Simulation summary

Indium on the hafnium site next to carbon on the oxygen site (In_Hf–C_O) in monoclinic hafnia (charge 0, spin 1/2, on the O site with 3 Hf at a mean 2.08 Å, about C1 symmetry, nucleus: Hf with 7 O at 2.04 to 2.26 Å, 3.02 Å from the atom with the most spin) was studied in PBEsol on HSE06 geometries (remark: the isotropic part lacks core polarization), where its A_iso(¹⁷⁷Hf) equals 33.7 MHz and its ¹⁷⁷Hf dipolar HFC A_dip (A∥ = A_iso + 2A_dip) equals 2.29 MHz.

Yttrium on the zirconium site next to carbon on the oxygen site (Y_Zr–C_O) in ordered Hf₀.₅Zr₀.₅O₂ [Pc] (polar orthorhombic phase, Hf and Zr in alternate (001) planes, charge +2, spin 1/2, on the O site with 2 Hf and 2 Zr at a mean 2.19 Å, about C1 symmetry, nucleus: Hf with 6 O at 2.02 to 2.30 Å and 1 C at 2.26 Å, 2.26 Å from the atom with the most spin) was studied in r2SCAN on HSE06 geometries (remark: the isotropic part lacks core polarization), where its A_iso(¹⁷⁷Hf) equals 40.1 MHz and its ¹⁷⁷Hf dipolar HFC A_dip (A∥ = A_iso + 2A_dip) equals 10.4 MHz.

Within PBEsol on HSE06 geometries, a vacancy on the oxygen sublattice next to hafnium on the lanthanum site (V_O–Hf_La) in A-type lanthana (charge -2, spin 3/2, on the O site with 4 La at a mean 2.39 Å, about C3v symmetry, nucleus: Hf with 3 O at 2.02 Å, part of the defect, 3.41 Å from the atom with the most spin) (remark: hardly checked against measurements for such a metal; the ground state is unsure; the isotropic part lacks core polarization) is found to have an A_iso(¹⁷⁷Hf) of -47.4 MHz and a ¹⁷⁷Hf dipolar HFC A_dip (A∥ = A_iso + 2A_dip) of 0.61 MHz.

Vanadium (V, which isn't a vacancy) on Hf's site in HfSiO4 [I41/amd] (charge -1, spin 1, about Cs symmetry, nucleus: Hf with 8 O at 2.10 to 2.29 Å, 3.52 Å from the atom with the most spin) was studied in DD-PBE0 on HSE06 geometries (remark: hardly checked against measurements for such a metal; the isotropic part lacks core polarization), where its A_iso(¹⁷⁷Hf) equals 2.92 MHz and its ¹⁷⁷Hf dipolar HFC A_dip (A∥ = A_iso + 2A_dip) equals 0.20 MHz.